Computed values

- monoclinic AlGa3S4Br4 (Cm, monoclinic), using the AlGa3S4I4 cell parameters: DSH computed minimum direct energy gap 4.964 eV
- tetragonal MgZnSe2 (I-42d, tetragonal): LDA computed minimum direct energy gap 1.720 eV
- trigonal TaMoSi2C4 (P3m1, trigonal), under 2 GPa pressure: vdW-DF3-opt1 volume per atom 11.7 Å3/atom
- monoclinic NbPtS4 (P2/m, monoclinic): MS-B86bl (remark: doubtful: it includes the strain energy of another functional's geometry) ΔE_f -0.44 eV atom⁻¹
- rhombohedral Sc4Si3GeO14 (R-3m, rhombohedral): evGW@r2SCAN computed band gap E_g 7.15 eV
- trigonal Cr2NbWN4 (P3m1, trigonal), +1.6% biaxial strain parallel to (0001): PBEsol density of states N(E) averaged over approximately E_F ± 0.2 eV 0.435 states/eV per atom, E_strain 8.607 meV/atom, half-trace of the in-plane stress tensor (compression negative) 7.843 GPa
- monoclinic Co3Au7 (C2/m, monoclinic): MACE-MPA-0 (machine-learned potential) (remark: without LO-TO splitting) highest Γ-point phonon frequency 172 cm-1
- monoclinic SrPdIn3Ga (Cm, monoclinic), -1% uniaxial strain parallel to [010]: r²SCAN longest Pd–neighbour distance in the first coordination sphere 2.820 Å
- trigonal PtTa2S2Se4 (P3m1, trigonal), using the HfTa2S2Se4 cell parameters: TM computed band gap E_g 0.00 eV
- CuTaVO6 (P1): HSE06 (remark: not the ground state) computed band gap E_g 2.95 eV
- chalcopyrite CdSnP2 (I-42d), +5.4% shear strain between [110] and [001]: PBEsol (remark: doubtful: the gap is so narrow that the bands may be inverted) orientationally averaged effective hole mass (harmonic average) 0.076 m_0
- IFCl2 (P-1): PET-MAD-S 1.6+D3(BJ) (machine-learned potential) Voigt–Reuss–Hill shear modulus 6.36 GPa, polycrystalline Young's modulus (Hill) 16.07 GPa, ν_VRH 0.264